DFT results

* amorphous InGaZnO4 of low density (5.24 g/cm³), O atom (bonded to 2 In and 1 Zn; 2.34 Å from the defect) at an O vacancy holding one H (charge -1; as H on metal; the missing O was bonded to 2 In and 1 Zn; nearest metals In at 1.6 Å, In at 1.8 Å, Zn at 2.2 Å, Zn at 2.6 Å and In at 3.4 Å): DFT-r2SCAN (remark: not checked against measurements; a learned potential made the glass; metals trap two of the electrons, and in HSE06 such forms are almost never as stable as charge +1; without the cell's charged background, about 0.2 eV higher per unit of positive charge; with the core hole its sign may differ) O 1s binding energy shift in the initial-state approximation, relative to the O mean in the pristine film -0.89 eV, initial-state O 1s core-level binding energy shift relative to the same atom in the defect-free structure -0.42 eV